Compound; Space group; Case; experiment; Functional; Remark; Energy of formation [eV per atom]
ordered Ti0.5Zr0.5N; P-6m2; -; -; PBE; -; -1.62
Cu2H2OS; Pm; -; -; PBE; -; -0.29
ordered BaHf0.5Zr0.5O3; P4/mmm; -; -; r2SCAN; -; -3.63
anti-NiAs-type NbN; -; -; NbN (phase not stated): formation enthalpy -56.2 kcal/mol (298 K); r2SCAN; -; -1.36
K2PbNiAs2; Cmce; -; -; PBE; -; -0.17
NaCuInS3; Imm2; -; -; TPSS; doubtful: it includes the strain energy of another functional's geometry; -0.39
MoP; P63/mmc; starting from the P63/mmc structure; -; PBEsol; -; -0.74
Cs2ZnSeSO6; R-3m; R-3m ordering, 0% unlike pairs; -; PBEsol; -; -1.49
EuCo4Ni6Si2; P4/nmm; -; -; PBE+U; -; -0.20
In2AlSb2As; P3m1; -; -; PBE; -; -0.19
NaCoTaO4; P4322; -; -; PBE+U; -; -2.50
Ba3CaTa2O9; P63/mmc; -; -; AM05; doubtful: it includes the strain energy of another functional's geometry; -3.16
NiAuSi2; Pmn21; -; -; PBE; -; -0.09
TaSnSe4; P2/m; -; -; rev-vdW-DF2; -; -0.54
PdNiCo2Sn4; P-3m1; -; -; PBEsol; -; -0.26
CrSi; P213; -; formation enthalpy -15 kcal/mol (298 K); PBE; -; -0.28